Computed values

PBEsol run on ordered K0.25Li0.75TaO3 [Im-3] finished: Poisson's ratio (Hill average) = 0.178, longitudinal speed of sound in a polycrystal = 6.308 km/s, transverse speed of sound in a polycrystal = 3.947 km/s, elastic Debye temperature = 581.7 K
PBEsol run on ordered RbMg0.5Cd0.5F3 [Fm-3m] finished: Poisson's ratio (Hill average) = 0.287, longitudinal speed of sound in a polycrystal = 4.887 km/s, transverse speed of sound in a polycrystal = 2.669 km/s, elastic Debye temperature = 358.4 K
PBEsol run on RhV7 [Im-3m] finished: Poisson's ratio (Hill average) = 0.400
rVV10 run on Sb [C2/m] (remark: doubtful) finished: Poisson's ratio (Hill average) = 0.269; vs experiment: Sb (R-3m): Poisson's ratio 0.33 (293 K)
vdW-DF2 run on Mo3Cr [Fm-3m], under an applied pressure of 5 GPa finished: Poisson's ratio (Hill average) = 0.310, longitudinal speed of sound in a polycrystal = 6.472 km/s, transverse speed of sound in a polycrystal = 3.395 km/s, elastic Debye temperature = 454.4 K
PBEsol run on Ir7Y4Ge6 [Im-3m] finished: Poisson's ratio (Hill average) = 0.247, longitudinal speed of sound in a polycrystal = 5.060 km/s, transverse speed of sound in a polycrystal = 2.931 km/s, elastic Debye temperature = 377.8 K
r2SCAN run on SnSrS3 [Pm-3m] finished: Poisson's ratio (Hill average) = 0.279, longitudinal speed of sound in a polycrystal = 5.142 km/s, transverse speed of sound in a polycrystal = 2.847 km/s, elastic Debye temperature = 322.6 K
HSE06 run on PdSrCl6 [R-3] (remark: doubtful: two programs disagree under PBEsol) finished: Poisson's ratio (Hill average) = 0.300, longitudinal speed of sound in a polycrystal = 3.233 km/s
PBEsol run on SrMnAl3 [Pm-3m] finished: Poisson's ratio (Hill average) = 0.257, longitudinal speed of sound in a polycrystal = 5.979 km/s, transverse speed of sound in a polycrystal = 3.418 km/s, elastic Debye temperature = 417.0 K
PBEsol run on Ti7AlN2 [Fm-3m] finished: Poisson's ratio (Hill average) = 0.295, longitudinal speed of sound in a polycrystal = 7.797 km/s, transverse speed of sound in a polycrystal = 4.205 km/s, elastic Debye temperature = 581.8 K
r2SCAN run on Cu4RuTa [F-43m] finished: Poisson's ratio (Hill average) = 0.336, longitudinal speed of sound in a polycrystal = 5.291 km/s, transverse speed of sound in a polycrystal = 2.629 km/s, elastic Debye temperature = 378.1 K
r2SCAN run on Ag3Li [Pm-3m] finished: Poisson's ratio (Hill average) = 0.346, longitudinal speed of sound in a polycrystal = 3.667 km/s, transverse speed of sound in a polycrystal = 1.780 km/s, elastic Debye temperature = 233.4 K